First-principles data

| Compound | Space group | System | Theory | Result |
|---|---|---|---|---|
| MgV$_3$O$_4$F$_4$ | Pm | neutral O vacancy defect (site 1 of 4), 24-atom supercell | r²SCAN | net spin moment of the cell 12 μB; largest spin moment on one atom 2.162 μB |
| L12 CrPt3 | Pm-3m | Zn substituting for Pt, 1 in 24 | HISS | density of states within about 0.4 eV of the Fermi level 0.441 states/eV per atom; spin polarisation near the Fermi level 5.17 %; net spin moment of the cell 30.83 μB; largest spin moment on one atom 3.487 μB |
| CaRu4Sn6 | I-42m | Al substituting for Sn (site 1 of 2), 1 in 18 | r²SCAN | lattice constant a 6.850 Å; lattice constant c 9.864 Å; mean distance from the doped site to its 4 nearest neighbours 2.637 Å; change in volume per atom -0.860 % |
| Cs$_5$KS$_6$ | Amm2 | - | r²SCAN | density 3.215 g/cm³; mean distance to the nearest neighbour 2.774 Å; lattice constant a 6.382 Å; lattice constant b 16.00 Å; lattice constant c 9.063 Å; mean distance from K to its 6 nearest neighbours 3.270 Å |
| Mg$_7$CdGe$_4$O$_{16}$ | Cmm2 | closely spaced dopants | r²SCAN | interaction energy of the pair (negative for attraction) -0.095 eV |
| MgVRuCo | F$\bar{4}$3m | neutral Co vacancy defect, pure-element reservoirs, 32-atom supercell | PBEsol | formation energy 2.17 eV |
| Ag4Al5 | I4/mmm | (100) surface, 17.1 Å film | LDA | work function 4.36 eV |
| Ca2Mn2P2N | C2/m | - | PBEsol+DMFT | largest lasting moment of a d shell in the paramagnet 0.503 μB; largest instantaneous moment of a d shell 2.040 μB; mass enhancement of the quasiparticles 1.445 |